Task: estimate the PBE+D3(BJ) result for NbWTe4 [No. 8].
Answer: heat of formation -0.26 eV per atom

Q: What does SCAN give for WMoSeTe3 [Imm2] (remark: doubtful: it includes the strain energy of another functional's geometry)?
A: The heat of formation is -0.23 eV per atom.